DFT results

When MgS in F-43m is calculated with DFT (PBEsol), the energy per atom referenced to the P42/mnm structure is -19.83 meV per atom.
When Zr2N in P-3m1 is calculated with HSE12s+SOC (remark: doubtful: it includes the strain energy of another functional's geometry), the energy per atom referenced to the P42/mnm structure is 36.29 meV per atom.